First-principles data

- gas-phase reaction ZnBr2 + H2S → ZnBr(SH) + HBr: r2SCAN-D4//PBE0-D3(BJ) (remark: not checked against measurements) 298 K reaction enthalpy 43.8 kJ mol⁻¹
- addition channel of the gas-phase MoO<sub>2</sub>F<sub>2</sub> + SiH<sub>4</sub> reaction leading to MoO(SiH<sub>3</sub>)(OH)F<sub>2</sub>: ωB97M-V//ωB97X-D3(BJ) (remark: not checked against measurements) ΔH<sub>r</sub>(T = 298 K) 39.7 kJ mol⁻¹, Gibbs free energy of the products relative to the reactants at 100 °C and 1 bar 84.4 kJ mol⁻¹, Gibbs free energy of the products relative to the reactants at 200 °C and 1 bar 96.4 kJ mol⁻¹, Gibbs free energy of the products relative to the reactants at 300 °C and 1 bar 108.0 kJ mol⁻¹, Gibbs free energy of the products relative to the reactants at 400 °C and 1 bar 119.5 kJ mol⁻¹